Calculations on Ag2HgSnSe4 (space group I-42m) with r²SCAN+rVV10 yield a formation energy of -0.3 eV per atom.

Calculations on Sc2VC2N (space group No. 194) with DFT (r2SCAN) yield a formation energy of -1.1 eV per atom.

With r²SCAN+U+rVV10, we obtain for DyCuO3 (space group No. 62) a formation energy of -2.3 eV per atom.

Calculations on inverse trirutile Cr2WO6 (space group No. 136) with r²SCAN+U yield a formation energy of -2.3 eV per atom.

With r²SCAN+rVV10, we obtain for CdInAlTe4 (space group No. 82) a formation energy of -0.5 eV per atom.

Calculations on cubic nickel diphosphide (space group No. 205) with DFT (r2SCAN) yield a formation energy of -0.4 eV per atom. When NiP2 (C2/c) is measured, the formation enthalpy is -129.3 kJ/mol (298 K, relative to white phosphorus).

Calculations on Pd19Pt2Au6O30 (space group No. 71) with DFT (r2SCAN) yield a formation energy of -0.5 eV per atom.

Calculations on Cu2O (cuprous oxide) (space group No. 227) with r²SCAN+U yield a formation energy of -0.4 eV per atom. Measurements on Cu2O (cubic, Pn-3m) find a formation enthalpy of -168.6 kJ/mol.

Calculations on WOBr4 (space group I4) with DFT (r2SCAN) yield a formation energy of -1.0 eV per atom. Experimentally, it has a formation enthalpy of -130.1 kcal/mol (298 K).

With DFT (r2SCAN), we obtain for Zr3Nb2Zn (space group P4mm) a formation energy of -0.1 eV per atom.

Calculations on Ga2GeSe (space group No. 122) with HSEsol yield a formation energy of -0.3 eV per atom.

Calculations on Zn2Ga2O5 (space group No. 44) with DFT (r2SCAN) yield a formation energy of -1.8 eV per atom.

Calculations on Cs2InGaTe4 (space group C2/c) with r²SCAN+rVV10 yield a formation energy of -0.9 eV per atom.

With r²SCAN+rVV10, we obtain for Ga4As2S3 (space group Cmc21) a formation energy of -0.6 eV per atom.

Calculations on Fe4NiRh (space group No. 156) with DFT (r2SCAN) yield a formation energy of -0.1 eV per atom.

Calculations on NiSi2 (nickel disilicide) (space group No. 225) with DFT (r2SCAN) yield a formation energy of -0.3 eV per atom. Experimentally, NiSi2 (Fm-3m) has a formation enthalpy of -94.2 kJ/mol (298 K).

With r²SCAN+rVV10, we obtain for KVMoO6 (space group No. 8) a formation energy of -2.3 eV per atom.

Calculations on Cu2Be11Te12 (space group No. 156) with DFT (r2SCAN) yield a formation energy of -0.4 eV per atom.

Calculations on In3SeS3 (space group No. 160) with DFT (PBEsol) yield a formation energy of -0.5 eV per atom.

Calculations on ZnIn2SiAs4 (space group No. 121) with DFT (r2SCAN) yield a formation energy of -0.3 eV per atom.

Calculations on MgI2 (magnesium iodide) (space group No. 72) with HSE06+D3 yield a formation energy of -1.1 eV per atom. Experiment gives MgI2 (P-3m1) a formation enthalpy of -367 kJ/mol, or -1.27 eV/atom (298 K).

Calculations on IrBO3 (space group No. 167) with hybrid DFT (HSE06) yield a formation energy of -1.6 eV per atom.

Calculations on Cs2Te2S (space group No. 62) with DFT (r2SCAN) yield a formation energy of -0.9 eV per atom.

With r²SCAN+rVV10, we obtain for Pb7Sb2F20 (space group No. 12) a formation energy of -2.6 eV per atom.

Calculations on K2NaAu2 (space group No. 136) with DFT (r2SCAN) yield a formation energy of -0.3 eV per atom.

With r²SCAN+U, we obtain for Nb2Mo2O11 (space group No. 35) a formation energy of -2.3 eV per atom.

Calculations on PSe2 (space group No. 164) with optB86b-vdW yield a formation energy of 0.0 eV per atom.

Calculations on BaNiO3-type barium zirconium selenide with r²SCAN+rVV10 yield a formation energy of -1.9 eV per atom.

Calculations on Ta7Sb (space group F4132) with DFT (r2SCAN) yield a formation energy of -0.1 eV per atom.

Calculations on KNaMgBr2Cl2 (space group No. 62) with DFT (r2SCAN) yield a formation energy of -2.0 eV per atom.

Calculations on TiTaO4 (space group No. 113) with hybrid DFT (HSE06) yield a formation energy of -3.1 eV per atom.

Calculations on NaAgSb2 (space group C2221) with hybrid DFT (HSE06) yield a formation energy of -0.2 eV per atom.